DFT results

Within r2SCAN+rVV10, In2O3–SiO2 glass (58.7 mol% In2O3, 41.3 mol% SiO2) (remark: a learned potential made the glass; this method failed its lab check; its conductivities tend to be low) is found to have a diffuson thermal conductivity (Allen-Feldman) at 300 K of 0.679 W m-1 K-1 and an α(300 K) of 0.286 mm²/s.